Simulation summary

alpha-Ga2O3, sulfur substituting for oxygen, neutral; HSE06; on-site force constant of S (softest direction): 11.2 eV/Å²; on-site force constant of S (intermediate direction): 22.3 eV/Å²; on-site force constant of S (stiffest direction): 29.6 eV/Å²